Task: estimate the r²SCAN with spin-orbit coupling, ΔSCF scaled to measurement result for lanthanum tantalate (LaTaO4) (C2/c, no. 15).
Answer: Bi³⁺ ¹S_0 → ³P_1 absorption energy 4.36 eV